formula; case; theory; remark; Si 2p3/2 binding energy (referenced to the vacuum level of the adsorbate-free surface, calibrated to one measured line) [eV]; Si 2p3/2 BE shift from the substrate signal [eV]; initial-state term of ΔE_B(Si 2p3/2) relative to the substrate line [eV]; final-state (screening) contribution to the Si 2p3/2 binding energy shift from the substrate line [eV]
clean β-Si3N4(0001) surface; "surface Si atom (bonded to 3 N, and to O of the adsorbate; 0.3 Å below the adsorbate-free surface's top heavy atom; Si-N 1.62 to 1.79 Å, Si-adsorbate O 1.75 Å) beside intact adsorbed Si(OEt)4, adsorption density 0.67 nm⁻²"; r²SCAN ΔSCF on r²SCAN+rVV10 geometries; "its lab check passed, but had no case like this; the surface is metastable, as it has a lower form; partly dissociated, with a bond stretched by over 18%"; 107.14; 0.33; 0.24; 0.09